We ran r²SCAN+D4 on LaTeCl in P4/nmm and found that its theoretical Kane parameter Ep for the transition across the lowest direct bandgap is 0.00 eV.
When chalcopyrite SnZnP2 is calculated with r2SCAN meta-GGA, the theoretical Kane parameter Ep for the transition across the lowest direct bandgap is 12.56 eV and the theoretical optical absorption edge minus bandgap is 0.06 eV.
We ran r²SCAN+rVV10 on VCu2KS4 in Ama2 and found that its theoretical Kane parameter Ep for the transition across the lowest direct bandgap is 0.00 eV.
We ran r2SCAN meta-GGA on V2Pt3Se8 in Pbam and found that its theoretical Kane parameter Ep for the transition across the lowest direct bandgap is 0.00 eV.
When WO3 in P4/nmm is calculated with r²SCAN+D4, the theoretical Kane parameter Ep for the transition across the lowest direct bandgap is 0.00 eV.
When SbSI in C2/m is calculated with r²SCAN+rVV10, the theoretical Kane parameter Ep for the transition across the lowest direct bandgap is 2.55 eV and the theoretical optical absorption edge minus bandgap is 0.22 eV.
We ran r2SCAN meta-GGA on MgLiN in R-3m (gap: HSE06, wavelength: 589, thickness: 500) and found that its theoretical Kane parameter Ep for the transition across the lowest direct bandgap is 0.41 eV.
When Li3Cu2In5O10 in P2/m is calculated with r2SCAN meta-GGA, the theoretical Kane parameter Ep for the transition across the lowest direct bandgap is 0.00 eV.
When Cs2PdBr4 in P4/mmm is calculated with r²SCAN+rVV10, the theoretical Kane parameter Ep for the transition across the lowest direct bandgap is 0.00 eV.
When Si2P4O3F2 in P21 is calculated with r²SCAN+rVV10, the theoretical Kane parameter Ep for the transition across the lowest direct bandgap is 1.36 eV.
When CdMgGeSe4 in Pnma (gap: G0W0, wavelength: 589, thickness: 500) is calculated with r2SCAN meta-GGA, the theoretical Kane parameter Ep for the transition across the lowest direct bandgap is 0.00 eV.
We ran r2SCAN meta-GGA on BiK2H in Cmcm and found that its theoretical Kane parameter Ep for the transition across the lowest direct bandgap is 1.66 eV and its theoretical optical absorption edge minus bandgap is 0.04 eV.
When NbSe2Cl2 in C2/m is calculated with r²SCAN+rVV10, the theoretical Kane parameter Ep for the transition across the lowest direct bandgap is 0.05 eV.
When BeNa2Cs2P2 in R-3m (gap: HSE06, wavelength: 589, thickness: 500) is calculated with r2SCAN meta-GGA, the theoretical Kane parameter Ep for the transition across the lowest direct bandgap is 0.00 eV.
We ran r2SCAN meta-GGA on chalcopyrite MgSiP2 and found that its theoretical Kane parameter Ep for the transition across the lowest direct bandgap is 0.00 eV.
When LiVRhGa in F-43m (gap: G0W0, wavelength: 589, thickness: 500) is calculated with r²SCAN+rVV10, the theoretical Kane parameter Ep for the transition across the lowest direct bandgap is 0.24 eV.
We ran r2SCAN meta-GGA on Cs2TeO3 in P-3 and found that its theoretical Kane parameter Ep for the transition across the lowest direct bandgap is 0.25 eV.
We ran r²SCAN+rVV10 on g-C3N4 in P-6m2 and found that its theoretical Kane parameter Ep for the transition across the lowest direct bandgap is 0.02 eV.
We ran r2SCAN meta-GGA on AgNaS in P4/nmm (gap: G0W0, wavelength: 589, thickness: 500) and found that its theoretical Kane parameter Ep for the transition across the lowest direct bandgap is 2.50 eV.
When Ta2Hg3O2F8 in P1 is calculated with r²SCAN+rVV10, the theoretical Kane parameter Ep for the transition across the lowest direct bandgap is 3.92 eV.
When Ga3ZnTc5Si6 in C2 (gap: G0W0, wavelength: 589, thickness: 500) is calculated with r2SCAN meta-GGA, the theoretical Kane parameter Ep for the transition across the lowest direct bandgap is 0.20 eV.
When zinc-blende BP in F-43m is calculated with r2SCAN meta-GGA, the theoretical Kane parameter Ep for the transition across the lowest direct bandgap is 12.04 eV.
We ran r2SCAN meta-GGA on VMg2N3 in Cmc21 and found that its theoretical Kane parameter Ep for the transition across the lowest direct bandgap is 0.30 eV.
We ran DFT (PBE) on Li2KAs in Fm-3m (gap: HSE06, wavelength: 589, thickness: 500) and found that its theoretical Kane parameter Ep for the transition across the lowest direct bandgap is 8.47 eV.
When BaTeI in P21/c is calculated with r²SCAN+rVV10, the theoretical Kane parameter Ep for the transition across the lowest direct bandgap is 6.00 eV.
When Sr2H2ICl in P4mm (gap: HSE06, wavelength: 1064, thickness: 500) is calculated with r2SCAN meta-GGA, the theoretical Kane parameter Ep for the transition across the lowest direct bandgap is 0.00 eV.
We ran r2SCAN meta-GGA on Zn2GeS4 in I-4 and found that its theoretical Kane parameter Ep for the transition across the lowest direct bandgap is 3.96 eV.
When SnNa2I4 in Fmmm (gap: HSE06, wavelength: 589, thickness: 500) is calculated with r2SCAN meta-GGA, the theoretical Kane parameter Ep for the transition across the lowest direct bandgap is 1.92 eV.
When Cs2S2O7 in C2 is calculated with r2SCAN meta-GGA, the theoretical Kane parameter Ep for the transition across the lowest direct bandgap is 0.01 eV.
We ran r2SCAN meta-GGA on Li3SrAlTe4 in P-43m and found that its theoretical Kane parameter Ep for the transition across the lowest direct bandgap is 0.00 eV.
We ran r2SCAN meta-GGA on Al3AsS3 in Pmm2 (gap: HSE06, wavelength: 589, thickness: 500) and found that its theoretical Kane parameter Ep for the transition across the lowest direct bandgap is 0.09 eV.
We ran r2SCAN meta-GGA on TaCaCsO4 in R-3 (gap: HSE06, wavelength: 589, thickness: 500) and found that its theoretical Kane parameter Ep for the transition across the lowest direct bandgap is 0.00 eV.